Computed values

1. La8P4Se2S (C2/m), -1.6% [010] uniaxial strain: MACE-MPA-0 (machine-learned potential) E_strained − E_unstrained 3.257 meV/atom, tension-positive uniaxial stress -2.307 GPa
2. Sc2Ni9Ga (P4/mmm), -1.2% biaxial strain in the (001) plane: MACE-MPA-0 (machine-learned potential) E_strained − E_unstrained 2.194 meV/atom, average of the two in-plane principal stresses (tension taken as positive) -2.403 GPa
3. In5GaAl2N2P6 (Cm), +1% uniaxial strain along [001]: r2SCAN E_strained − E_unstrained 0.719 meV/atom, tension-positive uniaxial stress 1.160 GPa
4. intermetallic Ca3Ag2Ga (P4/mmm), -2% (100) biaxial strain: HISS (remark: doubtful) E_strained − E_unstrained 5.068 meV/atom
5. Sr4Te3 (R-3m), -2.4% uniaxial strain along [1-100], other dimensions held: PBEsol E_strained − E_unstrained 3.314 meV/atom, tension-positive uniaxial stress -1.129 GPa
6. AlBiS (Cmc21), -3% biaxial strain in the (001) plane: vdW-DF (remark: doubtful) E_strained − E_unstrained 13.92 meV/atom
7. titanium chloride (TiCl2) (Fmm2), -0.5% (010) biaxial strain: LDA E_strained − E_unstrained 0.662 meV/atom, average of the two in-plane principal stresses (tension taken as positive) -0.975 GPa
8. OsRhPtNi (Pmmm), +2.4% biaxial strain in the (010) plane: MACE-MPA-0 (machine-learned potential) E_strained − E_unstrained 17.54 meV/atom, average of the two in-plane principal stresses (tension taken as positive) 7.940 GPa